DFT results

Hf4Pd (space group I4/mmm) by revTPSS → density of states within about 0.2 eV of the Fermi energy 1.033 states/eV per atom
tetragonal Mo3In (space group No. 123) by HSE12s → second-order elastic constant C13 131.9 GPa, second-order elastic constant C33 232.4 GPa, second-order elastic constant C44 118.1 GPa, Voigt-Reuss-Hill Poisson ratio ν_VRH 0.278, polycrystalline longitudinal elastic wave velocity vl 5.483 km s⁻¹, polycrystalline transverse sound velocity 3.041 km s⁻¹